Calculated properties

crystal & case & method & remark & result \\
\hline
Ge(111), with one H on each top Ge atom & etch step (*Ge)3GeBr + HF(g) → (*Ge)2GeBrF + *GeH (HF breaking the Ge-Ge back bond), 1.25 nm² cell & transition-state theory on rev-vdW-DF2//r2SCAN+rVV10 & r2SCAN+rVV10 missed its lab check on barriers & log10 of the reaction rate per free site (s⁻¹) from the gas at 1 Torr and 25 °C -27.6; log10 of the reaction rate per free site (s⁻¹) from the gas at 1 Torr and 250 °C -14.5; log10 of the reaction rate per free site (s⁻¹) from the gas at 1 Torr and 600 °C -7.3; log10 k (k in s⁻¹) at 25 °C, starting from the adsorbed state -22.3; log10 k (k in s⁻¹) at 250 °C, starting from the adsorbed state -7.6 \\
a-SiO$_2$ with 2.1 OSiMe3/nm² and 2.1 OH/nm² & etch step (*O)3Si(OSi(CH3)3) + H2O(g) → (*O)2Si(OH)(OSi(CH3)3) + *OH (H2O breaking the Si-O back bond), reaction site: Si, initial bonds to O: 1.59, 1.61, 1.65 and 1.65 Å, bond broken: 1.65 Å, cell area: 1.45 nm² & transition-state theory on HSE06-D3(BJ)//r2SCAN+rVV10 with a CCSD(T) cluster correction & r2SCAN+rVV10 missed its lab check on barriers; one patch of a glass that a learned potential made; one site of one small amorphous model & log10 of the reaction rate per free site in s⁻¹ from the gas phase at 1 Torr and 25 °C -16.3; log10 of the reaction rate per free site in s⁻¹ from the gas phase at 1 Torr and 250 °C -8.7; log10 of the reaction rate per free site in s⁻¹ from the gas phase at 1 Torr and 600 °C -4.5; log₁₀ of the surface reaction rate constant k (s⁻¹) from the adsorbed state at 25 °C -10.9; log₁₀ of the surface reaction rate constant k (s⁻¹) from the adsorbed state at 250 °C -1.6; log₁₀ of the surface reaction rate constant k (s⁻¹) from the adsorbed state at 600 °C 3.3 \\
Si0.5Ge0.5(100)-(2×1), with one F on each dimer atom & etch step F2(g) → F (on a further Si and a further Ge) + F (on a further Si), with the surface's Si-Ge parted (the first reaction of F2 near the Si-Ge dimer bond of (*GeF)(*Si)2SiF), near the site: one Ge that starts bonded to F at 1.75, Si at 2.40, Si at 2.47 and Ge at 2.44 Å, 1.22 nm² cell & transition-state theory on rev-vdW-DF2//r2SCAN+rVV10 & r2SCAN+rVV10 missed its lab check on barriers; another bond may react more easily; one random arrangement of the alloy & log10 of the reaction rate per free site in s⁻¹ from the gas phase at 1 Torr and 25 °C 4.5; log10 of the reaction rate per free site in s⁻¹ from the gas phase at 1 Torr and 250 °C 3.7; log10 of the reaction rate per free site in s⁻¹ from the gas phase at 1 Torr and 600 °C 3.4 \\
H-passivated Si(110) with a single H on every outermost Si atom & reaction Si-H* + AlMe3 → Si-AlMe2* + CH4 (ligand exchange on a hydrogen-ended surface), periodic cell with a 1.25 nm² cross section & transition-state theory on RPBE//r2SCAN+rVV10 & not checked against measurements & log10 of the reaction rate per free site (s⁻¹) from the gas phase at 1 Torr and 100 °C -19.7; log10 of the reaction rate per free site (s⁻¹) from the gas phase at 1 Torr and 200 °C -15.5; log10 of the reaction rate per free site (s⁻¹) from the gas phase at 1 Torr and 300 °C -12.7; log10 of the reaction rate per free site (s⁻¹) from the gas phase at 1 Torr and 400 °C -10.8 \\